Computed values

Formula, System, Theory, Remark, Nuclear quadrupole coupling constant C_Q of ⁶⁷Zn [MHz]
InGaZnO₄ in the amorphous phase, "Zn atom (bonded to 5 O; to 4 O without the defect; 2.69 Å from the defect) at interstitial H (charge -1; as a hydroxyl; nearest metals Zn at 2.3 Å, Ga at 2.4 Å, Zn at 2.6 Å, Ga at 2.7 Å and Zn at 2.7 Å)", LAK on r²SCAN geometries, "such values missed their lab check; a learned potential made the glass; the structure isn't a minimum in HSE06; it may ionize in a larger cell; metals trap two of the electrons, and in HSE06 such forms are almost never as stable as charge +1; includes a lasting rearrangement of the glass; the sign means little, as η is near 1", -16.4